Calculated properties

When Ca2Al7GaO14 [P1] is calculated with HSE (remark: doubtful: it includes the strain energy of another functional's geometry), the excess enthalpy over a mechanical mixture of C2/c CaGa<sub>4</sub>O<sub>7</sub> and C2/c CaAl<sub>4</sub>O<sub>7</sub> is 1.042 meV/atom.
When triclinic CaAl<sub>2</sub>Ga<sub>2</sub>O<sub>7</sub> [P-1] is calculated with HSE (remark: doubtful: it includes the strain energy of another functional's geometry), the excess enthalpy over a mechanical mixture of C2/c CaGa<sub>4</sub>O<sub>7</sub> and C2/c CaAl<sub>4</sub>O<sub>7</sub> is 2.567 meV/atom.